Computed values

Calculations on rhombohedral Au2Ag3 in R-3m with HSE06 yield a formation energy of 0.0 eV per atom.
Calculations on TaIrNi in P63/mmc with LDA yield a volume of 14 Å³ per atom.
With HISS, we obtain for In2AlN2P in P3m1 a density of states within about 0.4 eV of the Fermi level of 0.024 states/eV per atom.
Calculations on tetragonal LaRu2Si2N in I4/mmm (+1.5% strain applied along the [110] axis) with r2SCAN+SOC yield a volume of 16 Å³ per atom.
Calculations on trigonal Pb2CdSSe2 in P-3m1 with HSE06 yield a formation energy of -0.6 eV per atom.
Calculations on rhombohedral ordered ZnSe0.8Te0.2 in R3m with PBEsol yield a mean electron effective mass of 0.08 electron masses.
Calculations on tetragonal Pd4CuGaP in P4/mmm with PET-OMat-S (machine-learned potential) yield an elastic constant C44 of 54.11 GPa, a Poisson's ratio (Hill average) of 0.344, a longitudinal speed of sound in a polycrystal of 4.907 km/s, a transverse speed of sound in a polycrystal of 2.395 km/s and an elastic Debye temperature of 326.8 K.
With r2SCAN, we obtain for orthorhombic CoPt3O6 in Cmmm (pressure: 8 GPa) (remark: not the ground state) a net magnetic moment of 0.3 μB per atom.
Calculations on triclinic PtSe2Br6 in P-1 with optB86b-vdW yield a volume of 30 Å³ per atom.
With PBEsol, we obtain for hexagonal BaCdOPo in P63mc (remark: without LO-TO splitting) a highest zone-center phonon frequency of 482 cm⁻¹.
Calculations on rhombohedral ordered In0.6Al0.4P0.4Sb0.6 in R3m with GAM (remark: without LO-TO splitting) yield a highest zone-center phonon frequency of 411 cm⁻¹.
Calculations on Zn3InAlSe5S in R3 with PBEsol yield a formation energy of -0.7 eV per atom.
Calculations on rhombohedral In5PBi2Sb2 in R3m (in the unit cell of Ga5PBi2Sb2) with HSE12s yield a theoretical band gap of 0.0 eV.
With r2SCAN, we obtain for hexagonal Sn2PbSi in P-6m2 (-2% strain applied along the [0001] axis) a mean transverse strain of 0.490 %.
Calculations on monoclinic Sr4SeSBr4 in C2/m with PET-MAD-S 1.6+D3(BJ) (machine-learned potential) yield a bulk modulus of 23 GPa.
Calculations on tetragonal ordered In0.5Ga0.5Bi in I-42d with PBEsol yield a density of states within about 0.2 eV of the Fermi level of 0.086 states/eV per atom, a shear modulus (Hill average) of 17.02 GPa, a Young's modulus (Hill average) of 44.54 GPa, an elastic constant C11 of 53.97 GPa, an elastic constant C12 of 31.26 GPa and an elastic constant C13 of 31.19 GPa.
Calculations on hexagonal ordered KSe0.5S0.5 in P63mc with r2SCAN yield a hole mass (harmonic mean over directions) of 1.077 m_e, a highest zone-centre vibration of the computed cell of 357.8 cm⁻¹ and an energy of mixing from KS and KSe in the P63/mmc structure of 8.800 meV/atom.
With rVV10, we obtain for Au2Tl2I3Br5 in P1 a formation energy of -0.6 eV per atom.
With r2SCAN+rVV10, we obtain for rhombohedral Ir2Ag3 in R-3m a volume of 16 Å³ per atom.
Calculations on RbSr2TaO5 in Immm with r2SCAN (remark: without LO-TO splitting) yield a highest zone-center phonon frequency of 708 cm⁻¹.
Calculations on tetragonal VPtO4 in I41md with PBEsol (remark: not the ground state) yield a shear modulus (Hill average) of 93.39 GPa, a Young's modulus (Hill average) of 249.6 GPa, a largest spin moment on one atom of 0.726 μB, a Poisson's ratio (Hill average) of 0.336, a longitudinal speed of sound in a polycrystal of 6.731 km/s and a transverse speed of sound in a polycrystal of 3.344 km/s.
With HSE06, we obtain for hexagonal Nb4AlGeC2 in P-6m2 a density of states within about 0.2 eV of the Fermi level of 0.259 states/eV per atom.
Calculations on monoclinic CdGa2Se2Te2 in C2 (in the unit cell of MgGa2Se2Te2) with PBEsol yield a mean distance to the nearest neighbour of 2.519 Å and a mean distance from the Cd site to its 4 nearest neighbours of 2.728 Å.
Calculations on tetragonal SrZn2 in I41/amd with MS1 yield a density of states within about 0.2 eV of the Fermi level of 0.704 states/eV per atom.
Calculations on tetragonal In3P2N in I-4m2 with r2SCAN yield a mean lattice thermal conductivity at 300 K of 28.16 W/(m K), a lattice thermal conductivity across the c axis at 300 K of 30.43 W/(m K) and a mean lattice thermal conductivity at 300 K with a single isotope of each element of 28.25 W/(m K).
With HISS, we obtain for orthorhombic ordered In0.25Ga0.75As in Pmm2 a volume of 24 Å³ per atom.
With WC, we obtain for orthorhombic CaMgAu2Al in F222 a density of states within about 0.4 eV of the Fermi level of 0.455 states/eV per atom.
With PET-OMat-S (machine-learned potential), we obtain for tetragonal HfZr2Cu in P4/mmm a volume of 20 Å³ per atom.
Calculations on tetragonal TiNbMo6 in P4/mmm with PBEsol yield a density of states within about 0.2 eV of the Fermi level of 0.597 states/eV per atom, a shear modulus (Hill average) of 101.3 GPa, a Young's modulus (Hill average) of 267.4 GPa, an elastic constant C11 of 374.1 GPa, an elastic constant C12 of 209.6 GPa and an elastic constant C13 of 155.3 GPa.
Calculations on hexagonal NiO2 in P63mc with HSE06+D3 yield a lowest optical phonon at the zone centre (negative if imaginary) of 20.91 cm⁻¹.
Calculations on orthorhombic ordered Sn0.25Si0.25Ge0.5 in Pmn21 with r2SCAN yield a density of 4.858 g/cm³, a mean distance to the nearest neighbour of 2.462 Å, a lattice constant a of 4.135 Å, a lattice constant b of 8.266 Å, a lattice constant c of 5.842 Å and a mean distance from Sn to its 4 nearest neighbours of 2.601 Å.
With PET-OMat-S (machine-learned potential), we obtain for rhombohedral Fe5Ni3 in R32 a volume of 12 Å³ per atom.